DFT-PBEsol predicts that Co6Ag2FeNi in Amm2 has a formation energy of 0.17 eV/atom.
LDA (VWN) gives tungsten iridium oxide (WIrO4) in Cmmm a density of states within about 0.2 eV of the Fermi level of 0.282 states/eV per atom.
hybrid DFT (HSE06) gives vanadium molybdenum nitride (VMo5N3) in P3m1 a formation energy of -0.32 eV/atom.
DFT (r2SCAN) gives hafnium aluminum germanide (HfAlGe) in Cmcm (-0.75% biaxial strain in the (001) plane) a lattice constant a of 3.813 Å, a lattice constant b of 14.34 Å, a lattice constant c of 3.848 Å, a density of 8.781 g/cm³, a mean distance to the nearest neighbour of 2.718 Å and a shortest distance from Hf to its first shell of neighbours of 2.723 Å.
PBEsol+SOC gives CaMoF6 in Fm-3m a magnetic moment of 0.25 μB/atom.
vdW-DF2 predicts that PuCoC2 in Amm2 has a calculated band gap of 0.00 eV.
rVV10 predicts that Hf1 S2 Se2 Ta1 in P-3m1 has a formation energy of -1.20 eV/atom.
DFT (r2SCAN) gives B4 Bi1 P2 Sb1 in P3m1 a volume of 15.4 Å³/atom.